1. clean RuAl(110), surface Ru atom (bonded to 6 Al and 4 Ru, and to C of the adsorbate; 0.1 Å above the adsorbate-free surface's top heavy atom) beside intact adsorbed Mo(CO)6, coverage 1.00 per nm²: r²SCAN ΔSCF on r²SCAN+rVV10 geometries (remark: its lab check passed, but had no case like this; at best metastable, as a reacted form is lower) core-level Ru 3d5/2 binding-energy shift (relative to the substrate's own line) 0.53 eV, initial-state part of the Ru 3d5/2 shift (relative to the substrate's own line) 0.45 eV, final-state (screening) part of the Ru 3d5/2 shift (relative to the substrate's own line) 0.08 eV